r²SCAN+rVV10 gives the reaction SiH2Cl2(g) → SiHCl2* + H* (dissociative adsorption; SiHCl2 goes to the Si atom and H to the Ga atom) at the two atoms of one dimer (bare Si and bare Ga) on unpassivated, adsorbate-free Si(001) surface, 2×1 (surface supercell of 2.36 nm²) a Si-Si bond length of the newly formed bond in the product of 2.34 Å and a new H-Ga bond length in the product of 1.55 Å. r²SCAN+rVV10 predicts that the reaction SiH4(g) → SiH3* + H* (dissociative adsorption; SiH3 goes to the Si atom and H to the Ge atom) at the two atoms of one dimer (bare Si and bare Ge) on clean Si0.5Ge0.5(001)-2×1, strained to the lattice of Si (−2.0%) (2.36 nm² cell) (remark: one random arrangement of the alloy) has a Si-Si bond length of the newly formed bond in the product of 2.33 Å and a new H-Ge bond length in the product of 1.54 Å. r²SCAN+rVV10 predicts that the reaction SiMe3Cl → SiMe3* + Cl* (dissociative adsorption) on clean buckled-dimer Si(100)-p(2×2) (surface supercell of 1.18 nm²) has a Si-Si bond length of the newly formed bond in the product of 2.37 Å and a new Cl-Si bond length in the product of 2.09 Å. r²SCAN+rVV10 gives the reaction SiH2Cl2(g) → SiHCl2* + H* (dissociative adsorption) at the two atoms of one dimer (bare Si and bare Si) on clean Si(001)-2×1, with one As atom in the nearest like top site that isn't bonded to the site (2.36 nm² cell) a Si-Si bond length of the newly formed bond in the product of 2.33 Å and a new H-Si bond length in the product of 1.49 Å.